DFT results

| Formula | System | Method | Remark | Mean H-Ni ICOHP (added H bonded to 4 Ni) [eV] | Mean H-Ni bond order ICOBI (added H bonded to 4 Ni) |
|---|---|---|---|---|---|
| H-adsorbed Ni(100) (θ = 1.0 H/nm², initially adsorbate-free surface) | 0.96 nm² supercell | r2SCAN+rVV10 | from a provisional projection | -1.08 | 0.15 |